Calculated properties

| Crystal | Case | Method | Remark | Segregation energy from its most stable site in bulk Cu (negative if bound) [eV] |
|---|---|---|---|---|
| H transport along the Σ11 (113)/[1$\bar{1}$0] symmetric tilt grain boundary in face-centred cubic Cu | - | DFT (r2SCAN) | this method missed its lab check | -0.11 |
| P diffusion along the coincidence interface of Cu(111) with N-terminated WC-type TaN(0001) | matched at 4:3 surface cells, rotated by 30°, TaN strained by -0.6% and -0.6% | DFT (r2SCAN) | this method missed its lab check; an idealized interface | -0.45 |
| S diffusion along the coincidence interface of Cu(111) with C-terminated 3C-SiC(-1-1-1) | matched at 13:9 surface cells, rotated by 13.9°, SiC strained by -1.4% and -1.4% | DFT (r2SCAN) | this method missed its lab check; an idealized interface | -1.04 |
| Ag diffusion along the coincidence interface of Cu(111) with Al-terminated α-Al$_{2}$O$_{3}$(0001) | matched at 13:4 surface cells, rotated by 13.9°, Al2O3 strained by -4.2% and -4.2% | DFT (PBEsol) | the same calculation in r2SCAN missed its lab check; an idealized interface; metastable, as the host can rebuild around the defect; the cell's two interfaces act on each other across the thin layer | -0.62 |